{"formula": "Pt₃LiPd", "sg": "P2/m", "xc": "optB88-vdW", "remark": "doubtful: it includes the strain energy of another functional's geometry", "energy of mixing from Pt3Pd2 and Pt3Li2 in the R-3m structure [meV/atom]": -64.78}